## aqueous HO2⁻ oxidation of Si-C in Si(OSiH3)(OH)2-CH3, a cluster model for low-k organosilicate glass, 3 extra explicit H2O, [etchant] = 1 M, multistep oxidation pathway
ωB97M-V/SMD//B3LYP-D4 results
remark: this method missed its lab check; the change with temperature is unreliable; probably too high, as this functional overestimates saddles with a long O-O bond
ΔG‡ at 80 °C (maximum rise in G from the reactants or any prior minimum): 131.5 kJ/mol
log10 of the pseudo-first-order Eyring rate constant per bond in s⁻¹ at 80 °C and 1 mol/L etchant: -6.6

## HF attack on a Ge(SiH3)(OH)2-SiH3 cluster representing SiGe with Ge–Si bond rupture in aqueous medium, associative pathway, 6 additional explicit waters, etchant concentration 1 mol/L
ωB97M-V/SMD//B3LYP-D4 results
remark: this method missed its lab check; the change with temperature is unreliable; ωB97M-V's barriers for Ge and SiGe are far above those from measured etch rates
ΔG‡ at 80 °C (maximum rise in G from the reactants or any prior minimum): 158.1 kJ/mol
log10 of the pseudo-first-order Eyring rate constant per bond in s⁻¹ at 80 °C and 1 mol/L etchant: -10.5

## aqueous MoO2(OH)-OMoO2OH + HF + H3O⁺ reaction (Mo–O cleavage, MoO3 cluster model), microsolvated by 3 additional H2O, c(preassociated etchant) = 1 mol/L, entering ligand first adds to the metal center
ωB97M-V/SMD//B3LYP-D4 results
remark: this method missed its lab check; the change with temperature is unreliable; rough, as its top isn't a saddle; the metal has fewer neighbors than in many solids, so may react far more easily than its film; the metal may hold too few waters; ωB97M-V's barriers on metals are below measured ones; forms with a further bridge, which can be much lower, were left out
ΔG‡ at 80 °C (maximum rise in G from the reactants or any prior minimum): 33.9 kJ/mol
log10 of the pseudo-first-order Eyring rate constant per bond in s⁻¹ at 80 °C and 1 mol/L preassociated etchant: 7.8

## the aqueous oxidation of the Si-Si bond of Si(SiH3)2F-SiH3 (a cluster model of silicon) by H2O2 with NH3, 3 further explicit waters, etchant at 1 mol/L, its parts already together, multistep oxidation
ωB97M-V/SMD//B3LYP-D4 results
remark: this method missed its lab check; the change with temperature is unreliable
ΔG‡ at 80 °C (maximum rise in G from the reactants or any prior minimum): 44.1 kJ/mol
log10 of the pseudo-first-order Eyring rate constant per bond in s⁻¹ at 80 °C and 1 mol/L preassociated etchant: 6.3

## aqueous cleavage of the Ge-H bond of Ge(GeH3)3-H (a cluster model of germanium) by HF with H3O⁺, direct mechanism with no adduct intermediate, 3 additional explicit waters, preformed etchant complex at 1 mol/L
ωB97M-V/SMD//B3LYP-D4 results
remark: this method missed its lab check; the change with temperature is unreliable; ωB97M-V's barriers for Ge and SiGe are far above those from measured etch rates
ΔG‡ at 80 °C (maximum rise in G from the reactants or any prior minimum): 139.4 kJ/mol
log10 of the pseudo-first-order Eyring rate constant per bond in s⁻¹ at 80 °C and 1 mol/L preassociated etchant: -7.7

## the aqueous cleavage of the Si-O bond of SiF3-OAl(OH)2(H2O) (a cluster model of a silicate of Al) by H3PO4, 3 further explicit waters, etchant at 1 mol/L, associative path
ωB97M-V/SMD//B3LYP-D4 results
remark: this method missed its lab check; the change with temperature is unreliable; the metal has fewer neighbors than in many solids, so may react far more easily than its film; the metal may hold too few waters; forms with a further bridge, which can be much lower, were left out
ΔG‡ at 80 °C (maximum rise in G from the reactants or any prior minimum): 42.5 kJ/mol
log10 of the pseudo-first-order Eyring rate constant per bond in s⁻¹ at 80 °C and 1 mol/L etchant: 6.6
ΔG‡ at 160 °C (maximum rise in G from the reactants or any prior minimum): 42.6 kJ/mol
log10 of the pseudo-first-order Eyring rate constant per bond in s⁻¹ at 160 °C and 1 mol/L etchant: 7.8

## the aqueous cleavage of the Si-H bond of Si(SiH3)(SnH3)(OH)-H (a cluster model of SiGeSn) by HF2⁻, 3 further explicit waters, etchant at 1 mol/L, associative path
ωB97M-V/SMD//B3LYP-D4 results
remark: this method missed its lab check; the change with temperature is unreliable
ΔG‡ at 80 °C (maximum rise in G from the reactants or any prior minimum): 66.4 kJ/mol
log10 of the pseudo-first-order Eyring rate constant per bond in s⁻¹ at 80 °C and 1 mol/L etchant: 3.0

## H2PO4⁻-mediated Al–O bond scission in the Al2O3 model cluster Al(OH)2(H2O)-OAl(OH)2(H2O) in water, 3 additional explicit water molecules, 1 M etchant, pathway in which the metal first binds the incoming group
ωB97M-V/SMD//B3LYP-D4 results
remark: this method missed its lab check; the change with temperature is unreliable; the metal has fewer neighbors than in many solids, so may react far more easily than its film; the metal may hold too few waters; ωB97M-V's barriers on metals are below measured ones; forms with a further bridge, which can be much lower, were left out
ΔG‡ at 80 °C (maximum rise in G from the reactants or any prior minimum): 33.6 kJ/mol
log10 of the pseudo-first-order Eyring rate constant per bond in s⁻¹ at 80 °C and 1 mol/L etchant: 7.9
ΔG‡ at 160 °C (maximum rise in G from the reactants or any prior minimum): 33.8 kJ/mol
log10 of the pseudo-first-order Eyring rate constant per bond in s⁻¹ at 160 °C and 1 mol/L etchant: 8.9

## aqueous-phase hydrolysis of the Ti-O linkage by H3O⁺ in the Ti(OH)F2-OTi(OH)3 cluster representing TiO2, hydrolytic pathway, 1 M etchant, 3 added explicit waters
ωB97M-V/SMD//B3LYP-D4 results
remark: this method missed its lab check; the change with temperature is unreliable; the metal has fewer neighbors than in many solids, so may react far more easily than its film; the metal may hold too few waters; ωB97M-V's barriers on metals are below measured ones; forms with a further bridge, which can be much lower, were left out
ΔG‡ at 80 °C (maximum rise in G from the reactants or any prior minimum): 46.7 kJ/mol
log10 of the pseudo-first-order Eyring rate constant per bond in s⁻¹ at 80 °C and 1 mol/L etchant: 6.0
ΔG‡ at 160 °C (maximum rise in G from the reactants or any prior minimum): 46.4 kJ/mol
log10 of the pseudo-first-order Eyring rate constant per bond in s⁻¹ at 160 °C and 1 mol/L etchant: 7.4

## aqueous reaction of water with the Sc2O3 model cluster ScF2(H2O)-OSc(OH)2(H2O) that breaks the Sc–O bond, +3 explicit H2O, pure H2O, hydrolysis
ωB97M-V/SMD//B3LYP-D4 results
remark: this method missed its lab check; the change with temperature is unreliable; the metal has fewer neighbors than in many solids, so may react far more easily than its film; the metal may hold too few waters; ωB97M-V's barriers on metals are below measured ones; forms with a further bridge, which can be much lower, were left out
ΔG‡ at 80 °C (maximum rise in G from the reactants or any prior minimum): 52.4 kJ/mol
per-bond log10 TST rate (rate in s⁻¹) in water alone at T = 80 °C: 5.1
per-bond log10 TST rate (rate in s⁻¹) in water alone at T = 160 °C: 6.3

## the aqueous cleavage of the Si-N bond of SiF3-N(SiH3)2 (a cluster model of silicon nitride) by HF2⁻, 2 further explicit waters, etchant at 1 mol/L, associative path
ωB97M-V/SMD//B3LYP-D4 results
remark: this method missed its lab check; the change with temperature is unreliable; ωB97M-V's Si-N barriers are far below those from measured etch rates
ΔG‡ at 80 °C (maximum rise in G from the reactants or any prior minimum): 39.4 kJ/mol
log10 of the pseudo-first-order Eyring rate constant per bond in s⁻¹ at 80 °C and 1 mol/L etchant: 7.0

## the aqueous oxidation of the Si-Si bond of Si(SiH3)3-SiH3 (a cluster model of silicon) by peracetic acid with HF, 3 further explicit waters, etchant at 1 mol/L, its parts already together, multistep oxidation
ωB97M-V/SMD//B3LYP-D4 results
remark: this method missed its lab check; the change with temperature is unreliable
ΔG‡ at 80 °C (maximum rise in G from the reactants or any prior minimum): 122.1 kJ/mol
log10 of the pseudo-first-order Eyring rate constant per bond in s⁻¹ at 80 °C and 1 mol/L preassociated etchant: -5.2

## HF2⁻-mediated Si–O bond scission in the SiGe model cluster SiH2(GeH3)-OH in water, associative pathway, 3 additional explicit waters, etchant concentration 1 mol/L
ωB97M-V/SMD//B3LYP-D4 results
remark: this method missed its lab check; the change with temperature is unreliable; rough, as its top isn't a saddle
ΔG‡ at 80 °C (maximum rise in G from the reactants or any prior minimum): 61.6 kJ/mol
log10 of the pseudo-first-order Eyring rate constant per bond in s⁻¹ at 80 °C and 1 mol/L etchant: 3.7

## the aqueous cleavage of the Mo-O bond of MoO2(OH)-OMoO2OH (a cluster model of MoO3) by F⁻, 2 further explicit waters, etchant at 1 mol/L, a path on which the metal first binds the new group
ωB97M-V/SMD//B3LYP-D4 results
remark: this method missed its lab check; the change with temperature is unreliable; the metal has fewer neighbors than in many solids, so may react far more easily than its film; the metal may hold too few waters; ωB97M-V's barriers on metals are below measured ones; forms with a further bridge, which can be much lower, were left out
ΔG‡ at 80 °C (maximum rise in G from the reactants or any prior minimum): 47.0 kJ/mol
log10 of the pseudo-first-order Eyring rate constant per bond in s⁻¹ at 80 °C and 1 mol/L etchant: 5.9

## H2O2-mediated Sc-N cleavage of cluster ScF2(H2O)-NHSc(OH)2(H2O) (modelling ScN) in aqueous solution, O-O bond kept, 3 additional explicit water molecules, 1 M etchant, pathway in which the metal first binds the incoming group
ωB97M-V/SMD//B3LYP-D4 results
remark: this method missed its lab check; the change with temperature is unreliable; the metal has fewer neighbors than in many solids, so may react far more easily than its film; the metal may hold too few waters; ωB97M-V's barriers on metals are below measured ones; forms with a further bridge, which can be much lower, were left out
ΔG‡ at 80 °C (maximum rise in G from the reactants or any prior minimum): 50.2 kJ/mol
log10 of the pseudo-first-order Eyring rate constant per bond in s⁻¹ at 80 °C and 1 mol/L etchant: 5.4

## the aqueous cleavage of the Ge-H bond of Ge(GeH3)3-H (a cluster model of germanium) by acid hydrolysis with H3O⁺, 3 further explicit waters, etchant at 1 mol/L, direct path with no adduct
ωB97M-V/SMD//B3LYP-D4 results
remark: this method missed its lab check; the change with temperature is unreliable; ωB97M-V's barriers for Ge and SiGe are far above those from measured etch rates
ΔG‡ at 80 °C (maximum rise in G from the reactants or any prior minimum): 153.3 kJ/mol
log10 of the pseudo-first-order Eyring rate constant per bond in s⁻¹ at 80 °C and 1 mol/L etchant: -9.8
ΔG‡ at 160 °C (maximum rise in G from the reactants or any prior minimum): 167.7 kJ/mol
log10 of the pseudo-first-order Eyring rate constant per bond in s⁻¹ at 160 °C and 1 mol/L etchant: -7.3

## the aqueous cleavage of the Sc-O bond of ScF2(H2O)-OSc(OH)2(H2O) (a cluster model of Sc2O3) by H3PO4, 3 further explicit waters, etchant at 1 mol/L, a path on which the metal first binds the new group
ωB97M-V/SMD//B3LYP-D4 results
remark: this method missed its lab check; the change with temperature is unreliable; the metal has fewer neighbors than in many solids, so may react far more easily than its film; the metal may hold too few waters; ωB97M-V's barriers on metals are below measured ones; forms with a further bridge, which can be much lower, were left out
ΔG‡ at 80 °C (maximum rise in G from the reactants or any prior minimum): 48.0 kJ/mol
log10 of the pseudo-first-order Eyring rate constant per bond in s⁻¹ at 80 °C and 1 mol/L etchant: 5.8
ΔG‡ at 160 °C (maximum rise in G from the reactants or any prior minimum): 50.6 kJ/mol
log10 of the pseudo-first-order Eyring rate constant per bond in s⁻¹ at 160 °C and 1 mol/L etchant: 6.9

## ring opening of Si(OH)2O(SiH2O), a cluster model of strained SiO2, by H2PO4⁻ in aqueous solution at the Si–O bond of Si(OH)2-O, associative pathway, 3 additional explicit waters, etchant concentration 1 mol/L
ωB97M-V/SMD//B3LYP-D4 results
remark: this method missed its lab check; the change with temperature is unreliable
ΔG‡ at 80 °C (maximum rise in G from the reactants or any prior minimum): 15.4 kJ/mol
log10 of the pseudo-first-order Eyring rate constant per bond in s⁻¹ at 80 °C and 1 mol/L etchant: 10.6
ΔG‡ at 160 °C (maximum rise in G from the reactants or any prior minimum): 30.6 kJ/mol
log10 of the pseudo-first-order Eyring rate constant per bond in s⁻¹ at 160 °C and 1 mol/L etchant: 9.3

## Si–N bond cleavage by aqueous H2F3⁻ in the silicon nitride cluster model Si(OH)F2-NHSiH3, associative pathway, 3 additional explicit waters, etchant concentration 1 mol/L
ωB97M-V/SMD//B3LYP-D4 results
remark: this method missed its lab check; the change with temperature is unreliable; ωB97M-V's Si-N barriers are far below those from measured etch rates
ΔG‡ at 80 °C (maximum rise in G from the reactants or any prior minimum): 35.1 kJ/mol
log10 of the pseudo-first-order Eyring rate constant per bond in s⁻¹ at 80 °C and 1 mol/L etchant: 7.7

## Si–Si bond breaking by HF attack on SiH2(SiH3)-SiH3 in water (cluster model for Si), associative pathway, 6 additional explicit waters, etchant concentration 1 mol/L
ωB97M-V/SMD//B3LYP-D4 results
remark: this method missed its lab check; the change with temperature is unreliable
ΔG‡ at 80 °C (maximum rise in G from the reactants or any prior minimum): 113.3 kJ/mol
log10 of the pseudo-first-order Eyring rate constant per bond in s⁻¹ at 80 °C and 1 mol/L etchant: -3.9

## the aqueous cleavage of the Si-H bond of Si(GeH3)3-H (a cluster model of SiGe) by NH2O⁻, 3 further explicit waters, etchant at 1 mol/L, associative path
ωB97M-V/SMD//B3LYP-D4 results
remark: this method missed its lab check; the change with temperature is unreliable
ΔG‡ at 80 °C (maximum rise in G from the reactants or any prior minimum): 84.9 kJ/mol
log10 of the pseudo-first-order Eyring rate constant per bond in s⁻¹ at 80 °C and 1 mol/L etchant: 0.3

## cleavage by HF2⁻ with NH4⁺ of the Si–O bond of Si(NH2)(OH)2–OSiH3, a silicon oxynitride cluster, in aqueous medium, 3 extra explicit H2O, [preassociated etchant] = 1 M, associative mechanism
ωB97M-V/SMD//B3LYP-D4 results
remark: this method missed its lab check; the change with temperature is unreliable; probably overstates the barrier, as another protonated group would leave first; a lower path may exist
ΔG‡ at 80 °C (maximum rise in G from the reactants or any prior minimum): 57.5 kJ/mol
log10 of the pseudo-first-order Eyring rate constant per bond in s⁻¹ at 80 °C and 1 mol/L preassociated etchant: 4.4

## the aqueous cleavage of the Cd-S bond of Cd(OH)(H2O)2-SH (a cluster model of CdS) by HF, 3 further explicit waters, etchant at 1 mol/L, a path on which the metal first binds the new group
ωB97M-V/SMD//B3LYP-D4 results
remark: this method missed its lab check; the change with temperature is unreliable; the metal has fewer neighbors than in many solids, so may react far more easily than its film; the metal may hold too few waters; ωB97M-V's barriers on metals are below measured ones
ΔG‡ at 80 °C (maximum rise in G from the reactants or any prior minimum): 65.5 kJ/mol
log10 of the pseudo-first-order Eyring rate constant per bond in s⁻¹ at 80 °C and 1 mol/L etchant: 3.2

## Si-H bond of SiH2(SiH3)-H, a model cluster for silicon, oxidized by aqueous H2O2 in the presence of HCl, 1 mol dm⁻³ preassociated etchant, 3 further water molecules treated explicitly, oxidation in one elementary step
ωB97M-V/SMD//B3LYP-D4 results
remark: this method missed its lab check; the change with temperature is unreliable; probably too high, as this functional overestimates saddles with a long O-O bond
ΔG‡ at 80 °C (maximum rise in G from the reactants or any prior minimum): 153.3 kJ/mol
log10 of the pseudo-first-order Eyring rate constant per bond in s⁻¹ at 80 °C and 1 mol/L preassociated etchant: -9.8